Computed values

We ran r²SCAN ΔSCF on HSE06 geometries on a Si atom (bonded to 4 O at 1.62 to 1.63 Å; 5.8 Å into the amorphous SiO2 from the interface) in a stack of model of the nitrided SiO₂–4H-SiC(112̄0) interface (remark: atoms' shifts narrowly missed their lab check; one small model of the interface; the frozen core made Si's shifts 12% too large in test molecules; includes this model's interface dipole) and found that its Si 2p core-level shift with respect to the mean binding energy in the 4H-SiC interior is 3.08 eV.
We ran HSE06 on r²SCAN+rVV10 geometries on an α-In2Se3-type monolayer of In2S3 (at -1% biaxial strain, relaxed from a polar start, fourfold metal below and sixfold above) (remark: not checked against measurements; another form is lower than the polar one) and found that its P_2D (out of plane, positive upward) is -15.15 pC/m and its electrostatic potential offset of the upper vacuum from the lower vacuum is -1.711 V.
When the electron-impact fragmentation of CHF₂Br gas into the cation CF₂Br⁺ and the atomic anion H⁻ is calculated with B2GP-PLYP-D3(BJ)//ωB97X-D3(BJ) (remark: not checked against measurements), the thermochemical reaction threshold ΔE(0 K) is 12.03 eV.
When two H sitting in one O vacancy of amorphous In-Ga-Zn oxide having In:Ga:Zn = 3:2:1 (mean value over the sites) is calculated with DD-PBE0 (remark: a learned potential made the glass; not checked against measurements), the ΔEr per H, empty vacancy (charge 0) + H₂(g) → filled vacancy (charge 0), Fermi level at the conduction-band minimum, negative = exothermic is 0.12 eV and the ΔEr per H, empty vacancy (charge +2) + H₂(g) → filled vacancy (charge 0), Fermi level at the conduction-band minimum, negative = exothermic is -0.17 eV.
We ran PBEsol (partly with r²SCAN force constants) + T-matrix and Boltzmann transport on Pb incorporated on the Ga sublattice in GaAs (1×10²⁰ cm⁻³ of defects in the +1 charge state, neglecting phonon-carrier scattering) (remark: the same calculation in r2SCAN missed its lab check on dopants that give free carriers; the defect's scattering is probably a little low; from a small supercell, whose images affect the defect strongly) and found that its phonon heat conductivity at a temperature of 200 K is 29.3 W/(m K), its phonon heat conductivity at a temperature of 400 K is 16.2 W/(m K) and its phonon heat conductivity at a temperature of 600 K is 11.1 W/(m K).
When Sn5 cluster adsorbed on monolayer MoS₂ (lowest-energy geometry found, no chemical reaction with the support) is calculated with rev-vdW-DF2 (remark: the same calculation in r2SCAN+rVV10 missed its lab check), the binding energy per atom relative to isolated adatoms (positive = bound) is 1.44 eV, the E_detach (one atom to an isolated adatom) is 1.88 eV and the E_3 + E_2 − EN (adsorbed clusters, N the total number of atoms) is 2.15 eV.
When Sb incorporated on the Si sublattice in 4H-SiC (4H, hexagonal silicon site, +1 charge state, defect density 1e20 cm⁻³, electron-phonon scattering neglected, isotropic average) is calculated with HSE06 (partly with r²SCAN force constants) + T-matrix and Boltzmann transport (remark: the same calculation in r2SCAN missed its lab check on dopants that give free carriers; the defect's scattering is probably a little low; from a small supercell, whose images affect the defect strongly), the κph at room temperature for a 20 nm phonon-boundary scattering length is 26.3 W/(m K), the κph at room temperature for a 100 nm phonon-boundary scattering length is 55.8 W/(m K) and the κph at room temperature for a 1000 nm phonon-boundary scattering length is 90.5 W/(m K).
We ran rev-vdW-DF2//r²SCAN+rVV10 on the reaction Li* + CH3CN(g) → Li(CH3CN)* at a top Li atom (originally bonded to 5 F) on LiF(100) (1.18 nm² cell) (remark: not checked against measurements) and found that its energy change on ligand uptake is -0.26 eV.
We ran DFT-r2SCAN on a vacancy of Ta in amorphous Ir45Ta55 (mean over sites) (remark: not checked against measurements; a learned potential made the glass; only 2 sites gave a value; sites were chosen for an easy hop of the host's atom) and found that its energy of formation with respect to bulk Ta is 2.12 eV.
When an O atom (in C5HF6O2; bonded to C; accepting an H bond from O) of reacted hexafluoroacetylacetone (enol) (split into C5HF6O2 (on Hf) and H (on O)) on OH-terminated amorphous HfO₂ (6.7 OH nm⁻²) (0.84 nm⁻² coverage) is calculated with PBEsol ΔSCF on r²SCAN+rVV10 geometries (remark: not checked against measurements; one small patch, and a learned potential made the glass; other products may be lower), the core-level O 1s binding-energy shift (relative to O bonded to C in gaseous Hhfac) is -2.58 eV.
When a T-phase (P42/nmc) Hf₀.₅Zr₀.₅O₂ (101) film with 8 layers of metal ions and vacuum on both sides (indices defined for lattice constants 3.6, 3.6, 5.2 Å, hafnium and zirconium occupying alternate planes, nothing adsorbed) is calculated with r²SCAN+rVV10 (remark: the same calculation in HSE06 missed its lab check; the k-mesh can miss a band edge), the ionisation energy from the bulk band edge (mean of both faces) is 7.62 eV.
We ran r²SCAN+rVV10 on F-covered Ir(111) at a coverage of 11.8 F atoms/nm², starting from the clean surface (0.76 nm² supercell) and found that its mean Bader charge before modification of surface Ir bonded to 1 F of the added atoms is -0.07 e, its Q_Bader (mean, after modification) of surface Ir bonded to 1 added F is 0.43 e, its mean Ir–Ir back-bond length before modification, for back bonds that stay intact, surface Ir bonded to 1 of the added F is 2.699 Å and its mean bond distance from surface Ir carrying 1 added F to its back-bonded Ir neighbors, intact bonds, after modification is 2.698 Å.
We ran DFT-r2SCAN on Li on Zn's site at the I1 stacking fault on (0001) in ZnO in P63mc (charge -1) (remark: not checked against measurements) and found that its dopant segregation energy at the site closest to the fault plane, taken from the side of the polar fault with the lower dopant energy, negative values meaning segregation is favored is 0.067 eV and its dopant segregation energy at the most favorable site near the fault, taken from the side of the polar fault with the lower dopant energy, negative values meaning segregation is favored is 0.000 eV.
We ran DFT-r2SCAN on interstitial F in amorphous InGaZnO4 (charge -1, as a fluoride ion, with F bonded to Zn at 1.96 Å, Ga at 2.00 Å) (remark: a learned potential made the glass) and found that its maximum harmonic wavenumber ν̃_max of the defect atoms, host held fixed is 410 cm^-1 and its QTAIM charge of that F atom is -0.80 e.
We ran rev-vdW-DF2//r²SCAN+rVV10 on CH₃ on the (101) face of low-cristobalite SiO₂ bearing 4.9 single silanol groups per nm² (molecular adsorbate, areal density 0.61 nm⁻²) (remark: the same calculation in r2SCAN+rVV10 missed its lab check) and found that its adsorption energy, negative when adsorption is favourable is -0.22 eV.
When an Sr_Hf–V_O pair at the 180° domain wall lying in the (100) plane of the polar o-phase (Pca2₁) of HfO₂ (with the tetragonal pattern reversed and the polar layers in register, charge 0, defect at (0, 0, 0) and (0.25, -0.25, 0.25) of the non-polar parent's cell, 3-fold O site, one defect per 51 Å² of wall, wall moving with oxygen crossing the cation plane) is calculated with LDA on r²SCAN+rVV10 geometries (remark: not checked against measurements), the clean-wall barrier for an equal wall area is 0.124 eV.
We ran DFT-PBEsol on the band of the antisymmetric stretch of H bonded to two Si (one mode per cell) at the reacting site after the step Cl* + H* → HCl(g) (with both atoms from the first of two neighbouring top atoms that aren't dimerised (SiH-Cl and SiH-H); each site atom also has an outer H) on Si(001)-(2×1) slab with the remaining surface sites passivated by hydrogen (2.4 nm² surface cell) (remark: not checked against measurements; the product may have lower forms; rough, from few k-points) and found that its infrared intensity per cell, sum of the two in-plane polarizations is 920 km/mol.
When the aqueous cleavage of the Si-O bond of Si(CH3)3-OSi(OH)3 (a cluster model of a silylated oxide or low-k film) by water (3 further explicit waters, in pure water, direct path with no adduct) is calculated with LC-ωPBE-D3(BJ)/SMD//B3LYP-D4 (remark: this method missed its lab check), the free energy of activation ΔG_act (25 °C, max. rise from reactants or any prior minimum) is 149.2 kJ/mol and the log10 of the reaction rate per bond in 1/s from the Eyring equation for pure water at 25 °C is -13.3.
We ran r²SCAN-D4//ωB97X-D3(BJ) on the gas-phase dissociation SiMe2(OSiMe3)2 → CH3Si(O)(CH3)OSi(CH3)3 + SiMe3 (parent molecule: octamethyltrisiloxane) (remark: not checked against measurements) and found that its D_0 is 5.58 eV.
When the dissociative attachment process e + SiHFClI → I⁻ + SiHFCl in the gas phase is calculated with r²SCAN-D4//ωB97X-D3(BJ) (remark: not checked against measurements), the thermochemical reaction threshold ΔE(0 K) is 0.16 eV.
We ran PBE0-D3(BJ)//ωB97X-D3(BJ) on the gas-phase dissociation Si(CH2Ph)Cl3 → Si(CH2Ph)Cl2 + Cl (remark: not checked against measurements) and found that its D_0 is 4.66 eV.
When the initial uptake of RuO4 after the inhibitor isopropanol (100 Pa; a layer with a one-molecule gap in each cell wherever it stays) on clean TiN(100) vs. a-SiO₂ with 4.1 OH/nm² (precursor partial pressure 10 Pa) is calculated with transition-state theory on rev-vdW-DF2//r²SCAN+rVV10 (no better than guessing on published processes) (remark: this method missed its lab check on sticking probabilities; first steps on ideal surfaces, not a film's selectivity; one patch of a glass that a learned potential made; the limits are for a further step that takes 1 s or no time; the slab has a lower form; this approach missed its lab check on selectivity; uptake on SiO2 is rough; uptake on TiN(100) is rough), the lower limit of the base-10 logarithm of the rate of uptake on TiN(100) relative to that on SiO₂ at 150 °C is 12.2, the lower limit of the base-10 logarithm of the rate of uptake on TiN(100) relative to that on SiO₂ at 250 °C is 10.7, the lower limit of the base-10 logarithm of the rate of uptake on TiN(100) relative to that on SiO₂ at 350 °C is 9.6, the upper bound on log10(r_TiN(100)/r_SiO₂) at 150 °C is 24.7, the upper bound on log10(r_TiN(100)/r_SiO₂) at 250 °C is 23.1 and the upper bound on log10(r_TiN(100)/r_SiO₂) at 350 °C is 21.9.
When the reaction Si-O + HCl → Si-Cl + H-O of one molecule with one Si-O bond in fluorosilicate glass (SiOF) with 7% F (modelled as Si36F8O68) (at one 1.6 Å bond picked as typical, with the attacked Si bonded to 3 O and 1 F, and the leaving O to 2 Si at an angle of 136° to the bond) is calculated with rev-vdW-DF2 on r²SCAN+rVV10 geometries (remark: barely checked against measurements; the glass is a bond-switching model; probably about 0.2 eV too low, to judge by coupled cluster on molecules; the highest of 2 saddles), the ETS (vs. free gas + empty glass) is 1.64 eV and the energy barrier relative to the most stable pre-reaction complex at the bond is 0.71 eV.
We ran LAK on r²SCAN geometries on an O atom (bonded to 2 Ga and 1 Zn at 1.82 to 1.97 Å) (the higher in coupling of 2 such) in amorphous In-Ga-Zn oxide (In:Ga:Zn = 1:3:2) (defect-free, quenched sample 5) (remark: such values missed their lab check; a learned potential made the glass) and found that its nuclear quadrupole coupling constant C_Q of ¹⁷O is 5.59 MHz.
When La on Si's site in LaSi2 in I41/amd is calculated with r²SCAN + dilute-defect thermodynamics with r²SCAN vibrations (remark: not checked against measurements), the log10 ceq (per lattice site) at 400 °C, stoichiometric composition is -40.5, the log10 of the equilibrium defect site fraction (per lattice site) at 400 °C, 0.2 at.% La excess is -29.7 and the log10 of the equilibrium defect site fraction (per lattice site) at 400 °C, 0.2 at.% Si excess is -45.8.
We ran r²SCAN+rVV10 on planar-constrained hexagonal h-Ga₀.₇₅Sc₀.₂₅N with 2.08% of the cations replaced by La (fully relaxed, single Ga₃₅Sc₁₂LaN₄₈ SQS) (remark: not checked against measurements) and found that its energy relative to the wurtzite phase is 270.7 meV per formula unit.
When the reaction MoO2Cl2 → MoO2Cl* + Cl* (dissociative adsorption) on adsorbate-free Ni(111) (0.83 nm² supercell) is calculated with rev-vdW-DF2//r²SCAN+rVV10 (remark: not checked against measurements), the reaction energy ΔE, separated reactants → product is -2.09 eV and the energy of the product at the best site found, relative to the separated reactants is -2.38 eV.
When a surface Ti atom (bonded to 5 N, and to O of the adsorbate; 0.5 Å above the adsorbate-free surface's top heavy atom) beside the adsorbed product of the step RuO4 → RuO3* + O* on bare TiN(100) (coverage 0.86 per nm²) is calculated with RPBE ΔSCF on r²SCAN+rVV10 geometries (remark: its lab check passed, but had no case like this; may be in another magnetic state; its calibration, in a metal, may not carry over; the product may have lower forms), the Ti 2p3/2 core-level binding energy relative to EF (calibrated against one experimental peak) is 454.81 eV.
We ran RPBE//rev-vdW-DF2 on CH3C(CH3)NH adsorbed on Mo(321) (remark: the same calculation in rev-vdW-DF2 missed its lab check) and found that its surface binding energy of the adsorbate, Eb (negative if bound) is -1.42 eV and its formation energy relative to CH₄(g), NH₃(g) and H₂(g) is 2.06 eV.
When an In atom (neighbours O at 2.11, 2.14, 2.15, 2.27 and 2.53 Å; H at 1.87 Å; nearest metal Zn at 2.95 Å; 1.87 Å from the defect) at an O vacancy holding one H (charge 0; as H on metal; the missing O was bonded to 2 In, 1 Ga and 1 Zn; nearest metals Zn at 1.9 Å, Ga at 2.0 Å, In at 2.1 Å, In at 2.2 Å and Ga at 3.7 Å) in amorphous In-Ga-Zn oxide (In:Ga:Zn = 3:1:2) is calculated with DFT-r2SCAN (remark: a learned potential made the glass; it may ionize in a larger cell; this form is never the stable one in HSE06), the s-projected atomic spin population (PAW sphere) is 0.009 electrons, the l = 1 projected spin population in the atom's PAW augmentation sphere is 0.009 electrons and the d spin density integrated over the atom's PAW sphere is 0.003 electrons.
When AsH3 adsorbed on unpassivated, adsorbate-free p(2x2) Si₀.₅Ge₀.₅(100) with buckled surface dimers (surface cell area 1.22 nm²) is calculated with transition-state theory on rev-vdW-DF2//r²SCAN+rVV10 (remark: not checked against measurements; one random arrangement of the alloy), the Arrhenius E_des for intact molecular desorption at 250 °C is 0.65 eV, the log10[k_des,mol (s⁻¹)] at 150 °C is 7.8, the log10[k_des,mol (s⁻¹)] at 250 °C is 9.3, the log10[k_des,mol (s⁻¹)] at 350 °C is 10.3 and the log10[k_des,mol (s⁻¹)] at 450 °C is 11.0.
When a Zn atom (bonded to 4 O; 2.35 Å from the defect) at interstitial H (charge -1; as a hydroxyl; nearest metals Zn at 2.4 Å, In at 2.5 Å, Zn at 2.6 Å, In at 2.6 Å and Zn at 2.8 Å) in a-InZnO (In:Zn = 1:3) is calculated with DFT-r2SCAN (remark: not checked against measurements; a learned potential made the glass; metals trap two of the electrons, and in HSE06 such forms are almost never as stable as charge +1; includes a lasting rearrangement of the glass; without the cell's charged background, about 0.2 eV higher per unit of positive charge; with the core hole its sign may differ), the Zn 1s binding energy shift in the initial-state approximation, relative to the Zn mean in the pristine film is -0.27 eV and the initial-state ΔBE(Zn 1s) vs. the same atom without the defect is 0.16 eV.